the gas-phase reaction In(OiPr) → In(OH) + propene | r2SCAN-D4//PBE0-D3(BJ) (remark: not checked against measurements) | enthalpy change of the reaction at 298 K 63.8 kJ mol⁻¹
gas-phase reaction Al(iPr-amd)(C2H5)2 → AlH(iPr-amd)(C2H5) + C2H4, iPr-amd: N,N'-diisopropylacetamidinate | r2SCAN+rVV10//PBE0-D3(BJ) (remark: the same calculation in ωB97M-V missed its lab check) | molar reaction enthalpy at 298 K 128.5 kJ mol⁻¹
the gas-phase reaction SiEt4 → SiHEt3 + C2H4 | ωB97M(2)//PBE0-D3(BJ) (remark: not checked against measurements) | enthalpy change of the reaction at 298 K 130.1 kJ mol⁻¹
the gas-phase reaction SnCl3(NiPr2) → SnCl3(NHiPr) + propene | PBE0-D3(BJ) (remark: not checked against measurements) | enthalpy change of the reaction at 298 K 74.9 kJ mol⁻¹ | reaction entropy at a temperature of 298 K and a pressure of 1 bar 188 J/(mol K)
the gas-phase abstraction Al(CH3)3 + H → Al(CH2)(CH3)2 + H2 | CCSD(T)//ωB97X-D3(BJ) | ΔH of reaction at 298 K -26.9 kJ mol⁻¹
the gas-phase protolysis MoO2Br2 + H2O2 → MoO2(OOH)Br + HBr | CCSD(T)//ωB97X-D3(BJ) (remark: the same calculation in ωB97M-V missed its lab check on transition metals' reaction enthalpies) | ΔH of reaction at 298 K 19.4 kJ mol⁻¹
gas-phase reaction RuO4 + Si(NH2)4 → RuO3(NHSi(NH2)3)(OH), second reactant: a molecular model of an amino group; surface modeled: silicon nitride | ωB97M-V//ωB97X-D3(BJ) (remark: not checked against measurements; a species has a lower, rearranged form) | ΔH of reaction at 298 K 88.0 kJ mol⁻¹ | molar Gibbs energy change on reaction at 100 °C and a pressure of 1 bar 139.3 kJ mol⁻¹ | molar Gibbs energy change on reaction at 200 °C and a pressure of 1 bar 154.0 kJ mol⁻¹ | molar Gibbs energy change on reaction at 300 °C and a pressure of 1 bar 168.5 kJ mol⁻¹ | molar Gibbs energy change on reaction at 400 °C and a pressure of 1 bar 183.0 kJ mol⁻¹
gas-phase reaction cyclo[C(CH(CH3)2)CH2CH2C(CH3)CHCH] → cyclo[C(C(CH3)2)CH2CHC(CH3)CHCH] + H2 | r2SCAN+rVV10//PBE0-D3(BJ) (remark: not checked against measurements) | molar reaction enthalpy at 298 K 99.3 kJ mol⁻¹
gas-phase reaction Al(CH3CH(CH3)O)(N(CH3)2)2 → Al(N(CH3)2)2(CH3CHO) + CH3 | rev-vdW-DF2//PBE0-D3(BJ) (remark: not checked against measurements) | molar reaction enthalpy at 298 K 343.2 kJ mol⁻¹
gas-phase formation of Nb(SiCl3)F4 and HF from NbF5 and SiHCl3 by silylation | r2SCAN-D4//ωB97X-D3(BJ) (remark: not checked against measurements) | ΔH of reaction at 298 K 169.0 kJ mol⁻¹
gas-phase ligand exchange MoH2Cp2 + Al(CH3)3 → MoH(CH3)Cp2 + AlH(CH3)2 | PW6B95-D3(BJ)//ωB97X-D3(BJ) (remark: not checked against measurements) | ΔH of reaction at 298 K 80.1 kJ mol⁻¹
the gas-phase reaction AlEt3 → AlHEt2 + C2H4 | ωB97M(2)//PBE0-D3(BJ) (remark: not checked against measurements) | enthalpy change of the reaction at 298 K 120.1 kJ mol⁻¹
the gas-phase reaction Si(CH3)3(OCH3) + Si(NH2)(OSiH3)3 → Si(CH3)3(NH2) + Si(OCH3)(OSiH3)3, second reactant: a molecular model of an amino group on oxide; surface modeled: silicon oxynitride | r2SCAN-D4//ωB97X-D3(BJ) (remark: not checked against measurements) | ΔH of reaction at 298 K 2.4 kJ mol⁻¹
gas-phase reaction WF6 → WF5 + F | optB88-vdW//PBE0-D3(BJ) | molar reaction enthalpy at 298 K 542.0 kJ mol⁻¹
reaction of AlCl3 with H2O2 to form Al(OOH)Cl2 and HCl in the gas phase | ωB97M-V//ωB97X-D3(BJ) | ΔH of reaction at 298 K 2.2 kJ mol⁻¹ | molar Gibbs energy change on reaction at 100 °C and a pressure of 1 bar 6.4 kJ mol⁻¹ | molar Gibbs energy change on reaction at 200 °C and a pressure of 1 bar 7.3 kJ mol⁻¹ | molar Gibbs energy change on reaction at 300 °C and a pressure of 1 bar 8.1 kJ mol⁻¹ | molar Gibbs energy change on reaction at 400 °C and a pressure of 1 bar 8.8 kJ mol⁻¹
ligand-exchange reaction Si(CH3)3(N(CH3)2) + SiH2Cl2 → SiCl(CH3)2(N(CH3)2) + SiH2ClCH3 in the gas phase | PW6B95-D3(BJ)//ωB97X-D3(BJ) (remark: not checked against measurements) | ΔH of reaction at 298 K -35.7 kJ mol⁻¹
the gas-phase ligand exchange InCl3 + BH3 → InHCl2 + BH2Cl | CCSD(T)//ωB97X-D3(BJ) (remark: not checked against measurements) | ΔH of reaction at 298 K -6.2 kJ mol⁻¹
gas-phase reaction Mo((CH3)3CN)2(N(CH3)2)2 → Mo((CH3)3CN)(N(CH3)2)2 + (CH3)3CN | PBE0-D3(BJ) (remark: not checked against measurements; a ground state's spin is unsure; a species has a lower, rearranged form) | molar reaction enthalpy at 298 K 473.3 kJ mol⁻¹ | entropy change on reaction at a temperature of 298 K and a pressure of 1 bar 195 J/(mol K)
gas-phase insertion reaction of SiCl2 with SiHCl3 giving SiHCl2SiCl3 | PW6B95-D3(BJ)//ωB97X-D3(BJ) | ΔH of reaction at 298 K -132.5 kJ mol⁻¹
gas-phase reaction H2O + SiCl(OSiH3)3 → HCl + Si(OH)(OSiH3)3, second reactant: a molecular model of a chloride; surface modeled: silica | PBE0-D3(BJ)//ωB97X-D3(BJ) (remark: not checked against measurements) | ΔH of reaction at 298 K -8.3 kJ mol⁻¹
gas-phase reaction SiI3N(CH3)2 → CH3NCH2 + SiHI3 | RPBE//PBE0-D3(BJ) (remark: not checked against measurements) | molar reaction enthalpy at 298 K 107.1 kJ mol⁻¹
gas-phase reaction VOCl3 + HF → VOFCl2 + HCl | ωB97M-V//PBE0-D3(BJ) in PySCF (remark: not checked against measurements) | enthalpy change of the reaction at 298 K -12.2 kJ mol⁻¹
gas-phase abstraction Ni(dmap)2 + OH → Ni(CH3N(CH3)CHCH(CH3)O)(dmap) + H2O, dmap: 1-dimethylamino-2-propoxide | PBE0-D3(BJ)//ωB97X-D3(BJ) (ωB97X-V for some structures) (remark: the same calculation in ωB97M-V missed its lab check on transition metals' reaction enthalpies; spin-contaminated) | ΔH of reaction at 298 K -119.5 kJ mol⁻¹
gas-phase reaction MoOCl4 + Si(OH)(CH3)(OSiH3)2 → MoO(OSi(CH3)(OSiH3)2)Cl3 + HCl, second reactant: a molecular model of a silanol beside a methyl; surface modeled: a low-k organosilicate | ωB97M-V//ωB97X-D3(BJ) (remark: not checked against measurements; the new group bends back onto the metal, which a surface may not allow) | ΔH of reaction at 298 K -48.4 kJ mol⁻¹ | molar Gibbs energy change on reaction at 100 °C and a pressure of 1 bar -24.5 kJ mol⁻¹ | molar Gibbs energy change on reaction at 200 °C and a pressure of 1 bar -18.4 kJ mol⁻¹ | molar Gibbs energy change on reaction at 300 °C and a pressure of 1 bar -12.4 kJ mol⁻¹ | molar Gibbs energy change on reaction at 400 °C and a pressure of 1 bar -6.5 kJ mol⁻¹